First-principles data

When the reaction Ru(dmpd)2* → Ru(dmpd)* + dmpd* on Ru(0001) (dmpd: 2,4-dimethylpentadienyl) is calculated with optB88-vdW//rev-vdW-DF2 (remark: the same calculation in rev-vdW-DF2 missed its lab check; the path may rise further; only an estimate, as no saddle converged), the activation barrier from the adsorbed reactant is 0.31 eV and the energy of the transition state relative to the gas-phase reactant is -1.10 eV.
When the reaction CF3C(O)2CC(CF3)O* → CF3C(O)CC(CF3)O* + O* on Ir(100) is calculated with r2SCAN+rVV10//rev-vdW-DF2 (remark: the same calculation in rev-vdW-DF2 missed its lab check), the activation barrier from the adsorbed reactant is 0.32 eV.
We ran r2SCAN+rVV10//rev-vdW-DF2 on the elementary step HCOOH* → COOH* + H* on EtCp-covered Mo(110) (2.3 EtCp nm⁻²) (in-plane cell area 1.75 nm²) (remark: the same calculation in rev-vdW-DF2 missed its lab check on clean surfaces' barriers; the barrier may be far too high, as the path may not begin at the reactant's lowest pose) and found that its activation barrier from the adsorbed reactant is 0.34 eV and its reverse activation barrier from the separately adsorbed products is 0.89 eV.